Computed values

r2SCAN run on Mo diffusion along the Σ9 (114)[1-10] symmetric tilt grain boundary in bcc W (remark: this method missed its lab check) finished: solute segregation energy from the preferred site in bulk tungsten (negative for binding) = -0.20 eV
r2SCAN run on Si diffusion along the coherent interface of W(001) with TiN(001), matched at 1:1 surface cells, rotated by 0°, TiN strained by 5.9% and 5.9% (remark: this method missed its lab check; an idealized interface) finished: solute segregation energy from the preferred site in bulk tungsten (negative for binding) = -0.25 eV